Computed values

Q³ α-cristobalite SiO<sub>2</sub>(101) surface (4.9 SiOH nm⁻²), band of the bend of OH bonded to Hf and Si (one mode per cell) at the reacting site after the step O-HfI3* + H → O-HfI2* + HI (earlier: HfI4 binds at O-H and loses I as HI), A<sub>cell</sub> = 1.6 nm² by PBEsol (remark: such values missed their lab check in r2SCAN+rVV10; the product may have lower forms) → harmonic frequency 1117 cm^-1